First-principles data

According to DFT-PBEsol, NaLi3Be2S4 in Cm has a hole effective mass mh* harmonically averaged over directions of 0.937 m0, a polycrystalline shear modulus in the Voigt-Reuss-Hill approximation of 11.12 GPa, a Young's modulus E in the Hill approximation of 30.81 GPa, a highest Gamma-point phonon wavenumber of the calculated cell of 599.1 cm-1, an energy relative to the composition-weighted average of Na2BeS2 and Li2BeS2 in their Ibam forms of 16.99 meV/atom and a νH of 0.386.